DFT results

- α-cristobalite SiO2(101) with 4.9 OCH3 per nm², surface O atom (bonded to C and Si, and to Al of the adsorbate; 0.9 Å below the adsorbate-free surface's top heavy atom) beside reacted AlMe3 (split into C2H6Al (on O) and C2H6 (with CH3 from the slab, with no bond to the surface)), coverage 0.61 per nm²: r2SCAN+rVV10 (remark: other products may be lower) d_O-C 1.46 Å, d_O-Si 1.67 Å, r(O_surf–Al_ads) 2.04 Å
- hydroxylated monoclinic HfO₂ (1̄11) facet with 2.3 terminal OH and 2.3 μ-OH groups per nm², O atom (bonded to C and Hf; one of 2 alike) of intact adsorbed Hf(OiPr)4, coverage 0.57 per nm²: r2SCAN+rVV10 d_O-C 1.40 Å, d_O-Hf 1.92 Å, vertical offset Δz from the highest non-H atom of the pre-adsorption surface 2.0 Å